Computed values

formula & space group & case & functional & remark & result & expt. \\
\hline
Ti3Al & Pm-3n & - & PET-OMat-S (machine-learned potential) & - & polycrystalline longitudinal sound velocity 6.143 km/s; speed of sound (shear waves, polycrystal) 3.114 km/s; Debye temperature from elastic wave velocities 405.9 K & Ti0.75Al0.25 (alloy, α2): Debye temperature 495 K (calorimetric, low-temperature calorimetry) \\
tetragonal CuZrP2 & P4/nmm & - & r2SCAN & - & a-axis lattice constant 3.597 Å; c-axis length 9.318 Å; ρ 5.969 g/cm³; mean NN distance 2.516 Å & - \\
tetragonal AuCu2GaS4 & I-42m & +2% biaxial strain in the (001) plane & MS-PBEl & - & density of states N(E) averaged over approximately E_F ± 0.2 eV 0.640 states/eV per atom; strain-induced change in total energy 3.364 meV/atom; average in-plane stress (σ_xx + σ_yy)/2 (tensile > 0) 1.619 GPa & - \\
cubic NbPt2 & Fd-3m & - & revTPSS & doubtful: it includes the strain energy of another functional's geometry & E_form -0.29 eV/atom & - \\
hexagonal SrHOF & P63mc & - & mBJ & doubtful & reciprocal of the direction-averaged inverse hole effective mass 7.806 m_e & - \\
orthorhombic Y2TaP3O & Immm & - & SevenNet-0 (machine-learned potential) & without LO-TO splitting & maximum zone-center phonon frequency (no LO-TO splitting) 556 cm⁻¹ & - \\
triclinic Ba8Cu3Au3Zn2 & P1 & - & LDA & - & theoretical electronic band gap 0.00 eV & - \\
orthorhombic aluminum niobate (AlNbO4) & P21212 & +0.5% biaxial strain in the (100) plane & PBEsol & - & static dielectric constant ε_0 48.6 & unstrained AlNbO4 (C2/m): static permittivity 12 (ceramic, at microwave frequency) \\
hexagonal YZnSn & P63/mmc & -0.5% biaxial strain in the (0001) plane & r2SCAN & doubtful & strain-induced change in total energy 0.398 meV/atom & - \\
cubic MnHfF6 & Fm-3m & spins parallel & HSE06 & - & largest local spin magnetic moment μ_spin 4.667 Bohr magnetons & - \\
orthorhombic LuInOSe2 & Aem2 & on the lattice of LaInOSe2 & r2SCAN & - & theoretical electronic band gap 1.13 eV & - \\
orthorhombic Ba3ZrTi2O9 & Pmm2 & - & HSE06 & - & theoretical electronic band gap 3.61 eV & - \\
CH8N4O4Te & P-1 & - & vdW-DF2 & - & reciprocal of the direction-averaged inverse hole effective mass 2.775 m_e & - \\
tetragonal Ta7Cr & I4/mmm & - & MACE-MPA-0 (machine-learned potential) & - & volume per atom 17.3 Å3/atom & - \\
orthorhombic Co2Ni3 & Immm & - & PBEsol & doubtful & largest local spin magnetic moment μ_spin 1.686 Bohr magnetons & - \\
monoclinic TiWNiAl5 & P2 & - & HSE06 & doubtful: it includes the strain energy of another functional's geometry & E_form -0.29 eV/atom & - \\